Simulation summary

Crystal	System	Functional	Remark	Maximum total electron-impact ionization cross section [Å²]	E(σ$_{max}$) for electron-impact ionization [eV]
gaseous Ru(EtCp)Et	name: ethyl(ethylcyclopentadienyl)ruthenium	binary-encounter-Bethe (BEB) theory on G0W0 levels//ωB97X-D3(BJ)	not checked against measurements	33.0	70